According to WC, TaNbP2 (C2) (Imm2 order) (remark: doubtful: it includes the strain energy of another functional's geometry) has a total energy minus that of the Pc configuration in which 38% of pairs are unlike of -0.635 meV/atom.